## NaGaTeO₅ [C2/c]
DFT (r2SCAN) results
formation energy: -1.6 eV per atom

## NbSeS [P63mc]
r2SCAN+rVV10 results
formation energy: -1.1 eV per atom

## Y₄MgPd [F4̄3m]
DFT (r2SCAN) results
formation energy: -0.4 eV per atom

## ScAl₂ [Cmmm]
DFT (r2SCAN) results
formation energy: -0.5 eV per atom
experiment: ScAl2 (Fd-3m): formation enthalpy = -141.6 kJ/mol, or -0.4892 eV/atom (reaction calorimetry)